monoclinic RuCoGeSi (space group P21) by GGA-PBEsol => formation energy from the elements -0.46 eV per atom
monoclinic In6Se5S (space group Cm) by SevenNet-0+D3(BJ) (machine-learned potential) => formation energy from the elements -0.52 eV per atom
BeCd4Se2Te3 (space group Cm) by r²SCAN => formation energy from the elements -0.61 eV per atom
Nb4TaN5 (space group Amm2) by LDA (remark: doubtful: it includes the strain energy of another functional's geometry) => formation energy from the elements -1.56 eV per atom
MgSiO3 (space group R32) by RPBE+D3 (remark: doubtful: it includes the strain energy of another functional's geometry) => formation energy from the elements -2.53 eV per atom [expt.: MgSiO3 (enstatite (orthorhombic), Pbca): formation enthalpy = -1545.6 kJ/mol (298.15 K)]
ferroelectric lithium metatantalate (space group R3c) by r²SCAN+D3(BJ)-ATM => formation energy from the elements -2.97 eV per atom [expt.: formation enthalpy = -1419.2 kJ/mol (hexagonal, 298 K)]
Sb8Se6Te5S, sheet by PET-OMat-S (machine-learned potential) => formation energy from the elements -0.18 eV per atom
thortveitite-type YPS by GGA-PBEsol (remark: doubtful: it includes the strain energy of another functional's geometry) => formation energy from the elements -3.27 eV per atom
Fe2PtNi9 (space group P4/mmm) by MACE-MPA-0 (machine-learned potential) => formation energy from the elements -0.08 eV per atom
orthorhombic cadmium zinc tin oxide (CdZnSnO4) (space group Pmma) by PBE+D3(BJ) => formation energy from the elements -1.47 eV per atom
Ga5AlAs6 (space group Cm) by SevenNet-0 (machine-learned potential) => formation energy from the elements -0.38 eV per atom
trigonal ordered TaSe1.5S0.5 (space group P3m1) by PET-OMat-S (machine-learned potential) (remark: doubtful: it includes the strain energy of another functional's geometry) => formation energy from the elements -0.83 eV per atom